Simulation summary

When neutral interstitial N in LiNO3 (R-3c, #167) (supercell of 30 atoms) is calculated with r2SCAN meta-GGA, the total magnetization of the cell is 1 Bohr magnetons and the largest local magnetic moment (spin contribution) is 0.193 Bohr magnetons.
When the Ta3CN2(010) surface (Amm2, #38) (slab thickness = 4.6 Å) is calculated with PW91 (remark: doubtful: it includes the strain energy of another functional's geometry), the surface energy per unit area is 3.36 J/m².